Calculated properties

crystal	space group	system	theory	remark	energy of substitution [eV]
hafnium carbide Hf₆C	P-31m, no. 162	substitutional Ge impurity at the C site, 1 of 4 replaced	r2SCAN+SOC	doubtful: it includes the strain energy of another functional's geometry	3.1
Zr-Mo-Cu compound Zr₂MoCu	Fm-3m, no. 225	substitutional vanadium impurity at the Mo site, 1 of 8 replaced	PET-OMat-S (machine-learned potential)	-	0.5
B2 S4 Sr1	Cc, no. 9	substitutional N impurity at the S site (site 2 of 4), 1 of 24 replaced	PET-OMat-S (machine-learned potential)	-	0.8
wurtzite gallium nitride	-	substitutional Re impurity at the Ga site, 1 of 18 replaced	DFT (LDA)	doubtful: it includes the strain energy of another functional's geometry	5.1
zirconium tin platinum selenide ZrSnPt₃Se₁₀	P3m1, no. 156	substitutional As impurity at the Se site (site 7 of 10), 1 of 30 replaced	r2SCAN+rVV10	-	0.5
zirconium tin silicide Zr₅Sn₃Si	P6₃/mcm, no. 193	substitutional Al impurity at the Si site, 1 of 4 replaced	DFT-PBEsol	-	1.1
Cs2MoOBr5	I4mm	F substituting for O, 1 in 4	DFT-r2SCAN	-	-0.5
V-Pt compound VPt₃	Pm-3m, no. 221	substitutional Nb impurity at the Pt site, 1 of 24 replaced	DFT-PBEsol	-	-0.3